| Crystal | Symmetry | Functional | Result |
|---|---|---|---|
| Mg2Mn3O8 (0001) surface | #166 | r²SCAN | E_vac − E_VBM 4.8 eV |
| MoTc2B2 | #12 | GGA-PBEsol | K0 329 GPa |
| CdFe2S4 | #164 | r²SCAN | modulus of elasticity in shear 14 GPa; E 35 GPa |
| PbBiOF3 | #129 | r²SCAN | modulus of elasticity in shear 31 GPa; E 83 GPa |